We ran r²SCAN on an In atom (bonded to 5 O; to 6 O without the defect; 2.50 Å from the defect) at an O vacancy (charge +2; the missing O was bonded to 2 In and 1 Ga; nearest metals In at 2.4 Å, In at 2.5 Å, Ga at 2.9 Å, Ga at 3.0 Å and Zn at 3.1 Å) in amorphous InGaZnO4 of low density (5.53 g/cm³) (remark: such values missed their lab check, which had only other elements; a learned potential made the glass) and found that its ¹¹⁵In quadrupolar coupling constant C_Q is 365 MHz and its EFG asymmetry parameter η is 0.34.
We ran HSE06 on r²SCAN geometries on an In atom (bonded to 5 O; 3.87 Å from the defect) at an O vacancy (charge 0; the missing O was bonded to 2 In and 1 Ga; nearest metals In at 1.7 Å, In at 1.8 Å, Ga at 2.4 Å, In at 3.0 Å and Ga at 3.4 Å) in amorphous InGaZnO_x (In/Ga/Zn molar ratio 3/2/1) (remark: such values missed their lab check, which had only other elements; a learned potential made the glass) and found that its ¹¹⁵In quadrupolar coupling constant C_Q is 176 MHz.